DFT results

Task: estimate the r²SCAN+rVV10//rev-vdW-DF2 result for the reaction Al(CH3CH(CH2)CH3)2* + RhCl3* → Al(CH3CH(CH2)CH3)2Cl* + RhCl2* on Al/Rh-terminated RhAl(110) (remark: this method puts whole depositions too far uphill; an adsorbate has partly split).
Answer: reaction energy (each species adsorbed separately) -0.84 eV